First-principles data

Compound	Space group	System	Theory	Remark	Result
alpha-aluminum oxide	R-3c	hafnium on the aluminum site next to the oxygen vacancy, charge -2, spin 1/2, about C1 symmetry, nucleus: O with 4 Al at 1.88 to 1.93 Å, 3.38 Å from the atom with the most spin	r2SCAN on HSE06 geometries	the sign means little, as η is near 1	¹⁷O quadrupole coupling constant 2.01 MHz
o-hafnia	Pca21	fluorine on the oxygen site next to a hydrogen interstitial, charge -1, spin 1/2, on the O site with 3 Hf at a mean 2.10 Å, about C1 symmetry, nucleus: Hf with 7 O at 2.03 to 2.26 Å, 5.88 Å from the atom with the most spin	HSE06 hybrid DFT	hardly checked against measurements for such a metal; this charge is never the stable one; the electron may be partly the host's own; the orbital term is left out, and may be large; the isotropic part lacks core polarization	¹⁷⁷Hf isotropic hyperfine parameter a_iso 23.3 MHz; ¹⁷⁷Hf anisotropic hyperfine parameter b (A∥ = a + 2b) 0.43 MHz
Pt2Al3	P-3m1	unsupported 1.48-nm-thick nanosheet with (01-12) faces, made, 21-layer slab	PBEsol on rescaled r2SCAN geometries	-	g(EF), electronic density of states per atom at the Fermi level 0.308 states/(eV atom)
HfH(NH)Cl(ads) → HfHCl(ads) + NH(ads) on mixed-terminated (Hf/N) HfN(100)	-	-	RPBE//rev-vdW-DF2	-	ETS − EIS, with the adsorbed reactant as initial state 2.36 eV